DFT results

crystal  symmetry  case  functional  remark  result
Cu4AgRu3  No. 8  -  SOGGA  doubtful: it includes the strain energy of another functional's geometry  ΔEf 0.31 eV atom⁻¹
Na2Se5  No. 12  +0.75% [001]/[010] shear strain  HSE06  -  onset of the high-absorption region (α ≥ 10/μm) 2.009 eV; reflectivity at 589 nm 34.92 %; index of refraction at 589 nm 3.793; extinction coefficient k at 589 nm 0.585; index of refraction at 193 nm 1.463; extinction coefficient k at 193 nm 1.485
BiAcK2Se4  No. 10  -  r2SCAN-L  -  hole effective mass mh* harmonically averaged over directions 1.030 m_0
FeMgCl6  No. 148  AFM, alternating (0001) planes  HSE06  -  largest single-site spin moment (m_max) 2.285 μB
In9AuNi5  No. 157  -  PBEsol  -  cell volume per atom 18.0 Å^3/atom
Ir2MgGe2  No. 59  -  r²SCAN  -  cell volume per atom 16.3 Å^3/atom
Rb3TeO3F3  R3  -  r²SCAN  -  cell volume per atom 19.0 Å^3/atom
CdPb2S3  No. 139  -  AM05  -  calculated smallest direct gap 0.982 eV
Hf3Se2Te4  No. 164  -  HSE06+D3(BJ)  -  cell volume per atom 26.6 Å^3/atom
Mo2ZrS8  No. 12  -  rev-vdW-DF2  -  ΔEf -0.64 eV atom⁻¹
TaGe  No. 194  -  HSE06  -  density of states within about 0.2 eV of the Fermi energy 0.365 states/eV per atom; average band velocity magnitude at EF 7.177 10⁵ m/s
Ti2Ga2O7  No. 12  -  SevenNet-l3i5 (machine-learned potential)  -  lowest zone-centre optic mode frequency (negative when imaginary) -107.2 cm⁻¹